Simulation summary

* InGeGaTe3 in P3m1, trigonal: PBEsol a 4.254 Å, length of lattice vector c 10.15 Å, ρ 6.682 g/cc, mean nearest-neighbor separation 2.963 Å, shortest interatomic distance d_min 2.921 Å
* Hf7TiC2N2 in Pmm2, orthorhombic, tungsten on the hafnium site (W(Hf)) (site 4 of 5), 1/21 substitution: r2SCAN a 3.260 Å, unit-cell edge length b 7.606 Å, length of lattice vector c 7.386 Å, avg. dopant–NN distance (3 neighbors) 2.160 Å, volume change per atom -1.273 %
* Ti-Ta-Co compound Ti6TaCo5 in Immm, orthorhombic: PBEsol a 4.202 Å, unit-cell edge length b 6.029 Å, length of lattice vector c 12.60 Å
* LaY2Fe9 in R-3m: PBEsol a 5.036 Å, length of lattice vector c 23.99 Å